[PBEsol+D3] AuIn2AsTe2 [#119]: energy of formation = -0.08 eV per atom
[r2SCAN] CoNiCu4 [#123]: net moment = 0.29 μB per atom
[r2SCAN+rVV10] RbFeSe2 [C2/c], +1.6% biaxial strain in the (010) plane, other dimensions held: net moment = 0.00 μB per atom
[LDA (VWN)] NiAg5 [Cmmm]: density of states within about 0.2 eV of the Fermi level = 0.396 states/eV per atom
[HSE06] CdHgZn3Se5 [#160]: calculated band gap = 1.19 eV
[mBEEF] VW3N4 [#38] (remark: doubtful: it includes the strain energy of another functional's geometry): energy of formation = -0.36 eV per atom
[MACE-MPA-0 (machine-learned potential)] Mg2CdZn2O5 [I-4m2]: volume = 13.1 Å³ per atom
[PBEsol] BaMgC2O6 [R-3]: calculated band gap = 4.42 eV
[r2SCAN] Zr3Ti5N4 [Imm2]: mean distance from Ti to its 3 nearest neighbours = 2.105 Å
[HSE06] Hf2AlSi2 [#71], +0.8% isotropic strain within the (010) plane: volume = 16.8 Å³ per atom
[r2SCAN] In3B2As4Sb [#160], fixed Ga3B2As4Sb cell: density of states within about 0.2 eV of the Fermi level = 0.112 states/eV per atom
[PBEsol+U] BaCdOS [#186]: volume = 23.1 Å³ per atom
[PBEsol] KAuC2 [P42/mmc]: static permittivity = 9.6
[r2SCAN] zinc-blende BeS [F-43m], +2% biaxial strain in the (110) plane: energy relative to the unstrained cell = 7.686 meV/atom, mean in-plane stress, positive in tension = 4.255 GPa
[WC] NbO [#129], fixed VO cell: density of states within about 0.2 eV of the Fermi level = 0.355 states/eV per atom, mean Fermi velocity = 6.951 10⁵ m/s
[r2SCAN] BaMgB2O5 [#5]: volume = 13.1 Å³ per atom
[HSE06+D3(BJ)] HfZrSe2Te2 [#164]: energy of formation = -1.28 eV per atom
[PBEsol] SrPdF6 [#148] (remark: doubtful): hole mass (harmonic mean over directions) = 3.964 m_e
[PET-OMat-S+D3(BJ) (machine-learned potential)] InGaSe2I2 [Cm], -1.5% biaxial strain in the (010) plane: volume = 31.7 Å³ per atom
[PBEsol] Ga2STe2 [#44]: volume = 28.0 Å³ per atom
[PBEsol] Pt2Te2SeS [#6] (remark: doubtful: it relaxed to a cell whose proportions differ from the given one's by over 8%): longitudinal speed of sound in a polycrystal = 3.546 km/s, transverse speed of sound in a polycrystal = 2.026 km/s, elastic Debye temperature = 242.4 K
[HSE06] Na2CuAs [#63], +2% [001] uniaxial strain, lateral dimensions fixed: calculated band gap = 1.26 eV
[MS1] HfZrTi2N4 [#47]: calculated band gap = 0.00 eV
[LDA] MnFeB2 [#38], biaxially strained by +4.5% in the (001) plane, cell otherwise fixed: density of states within about 0.2 eV of the Fermi level = 0.677 states/eV per atom, mean Fermi velocity = 2.678 10⁵ m/s, spin polarisation near the Fermi level = -26.05 %, largest spin moment on one atom = 1.935 μB
[PET-OMAD-S (machine-learned potential)] SnSi3CGe3 [#38]: shear modulus (Hill average) = 30.00 GPa, Young's modulus (Hill average) = 79.69 GPa, Poisson's ratio (Hill average) = 0.328, longitudinal speed of sound in a polycrystal = 4.909 km/s, transverse speed of sound in a polycrystal = 2.483 km/s, elastic Debye temperature = 313.5 K
[PET-OMAD-S (machine-learned potential)] Ba2Mn2FeCoP4 [#21], P = 3 GPa (remark: without LO-TO splitting): top optical phonon = 440 cm⁻¹
[PET-OMAD-S (machine-learned potential)] Sc3InYN5 [#44]: bulk modulus = 185 GPa
[PBEsol] ZrNbSe4 [I-4m2], -1.5% uniaxial strain along [001], other dimensions held: energy relative to the unstrained cell = 1.144 meV/atom, uniaxial stress, positive in tension = -1.149 GPa
[HSE06] Cd4SnTe5 [#160], fixed Cd4ZnTe5 cell: calculated smallest direct gap = 1.719 eV
[PBEsol] Au2GeS3 [#36] (remark: without LO-TO splitting): top optical phonon = 408 cm⁻¹
[optB88-vdW] LuB2C2 [#127]: density of states within about 0.2 eV of the Fermi level = 0.163 states/eV per atom
[DD-RSH-CAM+SOC] Cs5HBr4 [#87]: calculated band gap = 5.84 eV